Computed values

PBEsol gives InPdPtY (F-43m) an electronic density of states near the Fermi level (within about 0.2 eV) of 0.473 states/eV per atom, a mean carrier speed at the Fermi energy of 7.083 10⁵ m/s, a G_Hill of 31.49 GPa, a Hill Young's modulus EH of 87.40 GPa, a C11 of 155.1 GPa and a C12 of 117.2 GPa.
PBEsol predicts that the (11-20) surface of NiAgCu2 (R3m) (6.6 Å film) has an electronic density of states near the Fermi level (within about 0.2 eV) of 0.657 states/eV per atom, a degree of spin polarisation around EF of -34.71 % and a maximum local spin moment of 0.458 μ_B.
vdW-DF-cx predicts that the (1 0 1) Sc2BaAs2 surface (I4/mmm) (film thickness 8.3 Å) has an electronic density of states near the Fermi level (within about 0.2 eV) of 1.015 states/eV per atom.
LDA gives the (10-10) surface of BaSr (P-3m1) (7.4 Å film) (remark: doubtful) an electronic density of states near the Fermi level (within about 0.2 eV) of 2.046 states/eV per atom.
r²SCAN predicts that the (1 1 1) UCs2Br6 surface (Fm-3m) (film thickness 12.7 Å) (remark: doubtful) has an electronic density of states near the Fermi level (within about 0.2 eV) of 0.542 states/eV per atom and a degree of spin polarisation around EF of 100 %.
r²SCAN gives the (1 0 0) ScYAs surface (P4/nmm) (film thickness 6.1 Å) an electronic density of states near the Fermi level (within about 0.2 eV) of 1.185 states/eV per atom.
EV93 gives CaLa4Zn5 (P4/mmm) an electronic density of states near the Fermi level (within about 0.2 eV) of 0.931 states/eV per atom.
PBEsol predicts that the (0 1 0) W2Ta3C5 surface (Immm) (film thickness 6.6 Å) has an electronic density of states near the Fermi level (within about 0.2 eV) of 0.568 states/eV per atom.
PBEsol gives the (1 1 0) Ni2PtRh surface (P4mm) (film thickness 3.8 Å) an electronic density of states near the Fermi level (within about 0.2 eV) of 2.054 states/eV per atom, a degree of spin polarisation around EF of -29.25 % and a maximum local spin moment of 0.783 μ_B.
r²SCAN gives the (111) surface of WMo (Fd-3m) (7.3 Å film) an electronic density of states near the Fermi level (within about 0.2 eV) of 0.759 states/eV per atom.
r²SCAN predicts that the (110) surface of Nb2VAu (P4/mmm) (6.8 Å film) has an electronic density of states near the Fermi level (within about 0.2 eV) of 0.822 states/eV per atom.
r²SCAN+D3(BJ) gives the (10-10) In3Se surface (R-3m) (film thickness 3.4 Å) (remark: doubtful) an electronic density of states near the Fermi level (within about 0.2 eV) of 0.327 states/eV per atom.
HSE06 gives a (110) surface slab of Ni2PtCo2 (with a thickness of about 7 Å, orientation given in the ordered crystal's own axes) (remark: doubtful: the cells may be in different spin or electronic states, so their differences needn't come from the stated change) an electronic density of states near the Fermi level (within about 0.2 eV) of 0.249 states/eV per atom, a degree of spin polarisation around EF of -5.20 % and a maximum local spin moment of 2.198 μ_B.
HSE06 predicts that the (010) surface of Sc2CoSi2 (C2/m) (7.8 Å film) has an electronic density of states near the Fermi level (within about 0.2 eV) of 0.448 states/eV per atom.
HSE06 predicts that Hf2NiSi2 (P4/mbm) has an electronic density of states near the Fermi level (within about 0.2 eV) of 0.276 states/eV per atom.
mBEEF gives the (1 1 0) Au2Ca2Ba surface (Cmc2_1) (film thickness 8.3 Å) (remark: doubtful) an electronic density of states near the Fermi level (within about 0.2 eV) of 0.771 states/eV per atom.
r²SCAN+SOC gives the (11-20) WNb2HfN4 surface (P-6m2) (film thickness 4.5 Å) an electronic density of states near the Fermi level (within about 0.2 eV) of 0.365 states/eV per atom.
HSE06 predicts that the (0 0 1) Ag2PO4 surface (Fddd) (film thickness 5.9 Å) has an electronic density of states near the Fermi level (within about 0.2 eV) of 0.313 states/eV per atom.
HSE06 predicts that the (1 0 0) Ag8AuPt2 surface (C2/m) (film thickness 21.0 Å) has an electronic density of states near the Fermi level (within about 0.2 eV) of 0.264 states/eV per atom.
HSE06 gives Sn2La2Sr (P4/mbm) an electronic density of states near the Fermi level (within about 0.2 eV) of 0.381 states/eV per atom.
r²SCAN predicts that a (100) surface slab of AuGeTe4 (thickness ≈ 10 Å, indices referred to the ordered cell, S substituted for the outermost Te) (remark: doubtful) has an electronic density of states near the Fermi level (within about 0.2 eV) of 0.413 states/eV per atom.
PBEsol predicts that the (1 0 0) NiCo2VSi5 surface (Imm2) (film thickness 3.7 Å) has an electronic density of states near the Fermi level (within about 0.2 eV) of 0.494 states/eV per atom.
PBEsol predicts that the (1 0 0) AlPd2Sr2 surface (Fdd2) (film thickness 10.2 Å) has an electronic density of states near the Fermi level (within about 0.2 eV) of 0.700 states/eV per atom.
r²SCAN+D3(BJ) predicts that the (110) surface of TaCuZn2 (P4mm) (7.9 Å film) has an electronic density of states near the Fermi level (within about 0.2 eV) of 0.496 states/eV per atom.
PBEsol predicts that the (1 1 0) Ga4RhSc5 surface (P4/mmm) (film thickness 9.3 Å) has an electronic density of states near the Fermi level (within about 0.2 eV) of 0.725 states/eV per atom.
SOGGA gives the (0 0 1) CuPd8Ge2 surface (Immm) (film thickness 5.7 Å) an electronic density of states near the Fermi level (within about 0.2 eV) of 0.981 states/eV per atom.
HISS predicts that the (11-20) Al4CuAg surface (P3m1) (film thickness 7.1 Å) (remark: doubtful) has an electronic density of states near the Fermi level (within about 0.2 eV) of 0.271 states/eV per atom.
r²SCAN gives the (1 0 0) ZnPdSrGe2 surface (I-4m2) (film thickness 8.5 Å) (remark: doubtful) an electronic density of states near the Fermi level (within about 0.2 eV) of 0.390 states/eV per atom.
r²SCAN predicts that the (100) surface of SrPt2GaGe (P4/nmm) (6.5 Å film) (remark: doubtful) has an electronic density of states near the Fermi level (within about 0.2 eV) of 0.375 states/eV per atom.
SOGGA predicts that the (1 0 0) PtCs3O4 surface (I4/mmm) (film thickness 10.1 Å) has an electronic density of states near the Fermi level (within about 0.2 eV) of 1.512 states/eV per atom.
PBEsol gives the (101) surface of Zr4AuAs (P4/mcc) (4.2 Å film) an electronic density of states near the Fermi level (within about 0.2 eV) of 1.121 states/eV per atom.
vdW-DF3-opt2 gives GaCu2PtSc4 (R-3m) an electronic density of states near the Fermi level (within about 0.2 eV) of 0.756 states/eV per atom.